a-GaZnO (Ga:Zn = 1:5), Zn atom (bonded to 4 O; 3.61 Å from the defect) (the higher in coupling of 2 such) at an O vacancy holding one H (charge -1; as H on metal; the missing O was bonded to 4 Zn; nearest metals Zn at 1.9 Å, Zn at 2.0 Å, Zn at 2.1 Å, Zn at 2.2 Å and Zn at 3.4 Å) by LAK on r2SCAN geometries (remark: such values missed their lab check; a learned potential made the glass; it may ionize in a larger cell; metals trap two of the electrons, and in HSE06 such forms are almost never as stable as charge +1) → ⁶⁷Zn quadrupole coupling constant (C_Q) 26.2 MHz